compound & space group & system & functional & net magnetic moment of the simulation cell (spin only) [Bohr magnetons] & maximum atom-resolved spin moment [Bohr magnetons] \\
\hline
tantalum tetratelluride & P4/mcc & vanadium atom occupying a tantalum lattice site, on 1 of 8 sublattice sites & hybrid DFT (HSE06) & 2 & 2.245 \\